Simulation summary

We ran r²SCAN on rhombohedral Sc4NbC4I (R-3m, #166) and found that its E_form is -0.73 eV atom⁻¹.